Simulation summary

r2SCAN+rVV10 predicts that Co4InNi (P-6m2) (remark: without LO-TO splitting) has a highest optical phonon frequency at Γ of 308 cm^-1.

DFT-LDA predicts that C9H8BrNO (P-1) has a calculated electronic band gap of 2.64 eV.

r²SCAN gives KPH (P1) an arithmetic mean of the Voigt and Reuss shear moduli of 5.06 GPa, a Young's modulus E in the Hill approximation of 13.48 GPa, a Poisson's ratio from the Hill-averaged bulk and shear moduli of 0.333, a longitudinal acoustic velocity (polycrystalline average) of 3.607 km/s and an aggregate shear-wave velocity V_S of 1.805 km/s.

HSE gives Ti3Rh (Cmcm) an enthalpy of formation of -0.53 eV per atom.